Q: What does r2SCAN give for a Zn atom (with a share of the trapped electrons; neighbours O at 1.92, 2.10 and 2.19 Å; nearest metal In at 2.68 Å; 1.73 Å from the defect) at an O vacancy (charge 0; the missing O was bonded to 1 In and 3 Zn; nearest metals In at 1.4 Å, Zn at 1.7 Å, Zn at 2.1 Å, Zn at 2.4 Å and Ga at 3.7 Å) in amorphous InGaZnO4 quenched at 270 K/ps (remark: a learned potential made the glass)?
A: The sphere-projected s population difference for the same atom (defective minus defect-free) is 0.05.